Simulation summary

Q: What does r²SCAN+rVV10 give for one copper atom on an unsupported 1H-phase MoSe2 monolayer with one selenium vacancy on the upper side (landing site when arriving from above)?
A: The Bader charge on the Cu atom is 0.03 e, the atomic moment of copper by Hirshfeld analysis is 0.11 μB, the total magnetic moment is 1 μB and the shortest Cu–Mo distance d_min is 2.58 angstrom.

Q: What does PW6B95-D3(BJ)//ωB97X-D3(BJ) give for the gas-phase ligand exchange Rh(cod)Cp + AlCl3 → Rh(cod)Cl + AlCpCl2 (cod: 1,5-cyclooctadiene) (remark: not checked against measurements)?
A: The reaction enthalpy ΔH_r (298 K) is 115.7 kJ mol⁻¹.

Q: What does HSE06 ΔSCF on r²SCAN+rVV10 geometries give for a surface Zr atom (bonded to 6 O, and to N of the adsorbate; 0.9 Å below the adsorbate-free surface's top heavy atom; one of 3 alike) beside the adsorbed product of the step Hf(NMe2)4 → Hf(NMe2)3* + NMe2* on clean monoclinic ZrO2(-111) surface (surface coverage 0.75 nm⁻²) (remark: its lab check passed, but had no case like this; its calibration, in a metal, may not carry over; the product may have lower forms; less sure for a transition metal in a compound)?
A: The Zr 3d5/2 core-electron binding energy (CEBE) from the adsorbate-free substrate's vacuum level on a scale anchored to one measured line is 186.64 eV.

Task: estimate the HSE06 result for an adatom of W on free-standing monolayer WS2 (2H) under 2% biaxial compression (remark: the same atoms are lower as another defect; such values missed their lab check).
Answer: (+/0) level relative to the valence band maximum 0.93 eV, (+/0) level's depth below the conduction band minimum 1.62 eV and (+1/0) charge transition level relative to the vacuum level -5.10 eV

Q: What does r2SCAN give for an O atom (bonded to 3 Ga; 3.74 Å from the defect) at interstitial H (charge -1; as a hydroxyl; nearest metals Ga at 2.4 Å, Zn at 2.6 Å, In at 3.0 Å, Ga at 3.1 Å and Zn at 3.3 Å) in In-Ga-Zn oxide (amorphous, 1:3:2 metal atomic ratio) (remark: such values missed their lab check; a learned potential made the glass; metals trap two of the electrons, and in HSE06 such forms are almost never as stable as charge +1; includes a lasting rearrangement of the glass)?
A: The ¹⁷O quadrupole coupling C_Q (eQV_zz/h) is 5.37 MHz and the electric field gradient asymmetry parameter is 0.13.

Task: estimate the r²SCAN+rVV10 result for the reaction Br* + H* → HBr(g) (recombinative desorption) at two bonded surface atoms (Si-Br and Ge-H) on otherwise H-covered Si(110) (1.25 nm² cell).
Answer: ΔZPE‡ -0.07 eV and zero-point correction to ΔE_rxn, to the separated products -0.09 eV

Q: What does HISS give for beryllium on the carbon site in 4H-carborundum (C(k) site, total magnetization 1 μ_B (q = -1) and 0 μ_B (q = -2)) (remark: the same atoms are lower as another defect)?
A: The mass-weighted displacement ΔQ between charge states -1 and -2 is 0.96 amu^½ Å and the maximum atomic displacement between charge states -1 and -2 is 0.08 angstrom.

Q: What does r²SCAN+rVV10 give for an MFM capacitor at V = 0 (film: Pca21 Hf0.5Zr0.5O2 (111), both electrodes: Ru (0001)) (6 cation planes thick, ordered alloy, hcp Ru strained to fit the film, abrupt single-domain model, polarization counted from cubic fluorite, with Nb in place of all the outermost cations and 1/2 O added for each outermost cation at its top interface, polarized away from the top interface, planes counted from the interface that the polarization points away from) (remark: not checked against measurements)?
A: The out-of-plane polar offset Δz(cation–anion) at cation plane 1 is 0.04 angstrom, the out-of-plane polar offset Δz(cation–anion) at cation plane 2 is 0.18 angstrom, the out-of-plane polar offset Δz(cation–anion) at cation plane 3 is 0.19 angstrom, the out-of-plane polar offset Δz(cation–anion) at cation plane 4 is 0.20 angstrom, the out-of-plane polar offset Δz(cation–anion) at cation plane 5 is 0.19 angstrom and the out-of-plane polar offset Δz(cation–anion) at cation plane 6 is 0.24 angstrom.